First-principles data

## SrF2(111), reaction Sr* + F* + HI(g) → SrI* + HF(g) at a top Sr atom (originally bonded to 7 F), 1.29 nm² cell
HSE06-D3(BJ)//r²SCAN+rVV10 results
remark: not checked against measurements
reaction energy of the ligand's uptake: -0.52 eV

## hydrolysis of the Si–F bond in Si(SiH$_{3}$)$_{3}$–F (a cluster model of halogen-etched silicon) in aqueous solution, 2 additional explicit water molecules, pure water, associative mechanism
r²SCAN-D4/SMD//B3LYP-D4 results
remark: this method missed its lab check; in ωB97M-V/SMD it lies below a neighboring minimum, so is no barrier from that side
Gibbs energy of the second transition state relative to the separated reactants (H transfer, 25 °C): 61.4 kJ/mol

## MgZnO2 in Pmc21, interstitial Cu, an ordered alloy, with the pure elements as reservoirs
r²SCAN with HSE06 band edges results
remark: a lower state may be missing; not checked against measurements
formation energy with Fermi level in mid gap: 2.13 eV
most stable charge with Fermi level in mid gap: 1 e

## 3C-SiC in F$\bar{4}$3m, substitutional platinum impurity at the silicon site (PtSi), overall spin moment 0 μB when the defect charge is +2, 1 μB when it is +1
DD-r²SCAN + one-dimensional multiphonon theory with HSE06 coupling results
remark: the same atoms are lower as another defect; the carrier changes its orbital on the way; such values missed their lab check badly, and real capture can be far faster
direct multiphonon capture cross-section at 300 K (hole capture at charge +1): 1.5e-19 cm²